Calculated properties

trigonal Sr3MnBi2O9 [P-3m1, #164] / PBEsol / volume: 14.0 Å3/atom
trigonal Pb2Bi2Se5 [P-3m1, #164], at the lattice parameters of Pb2Bi2S5 / rev-vdW-DF2 / DOS within ~0.4 eV of EF: 0.374 states/eV per atom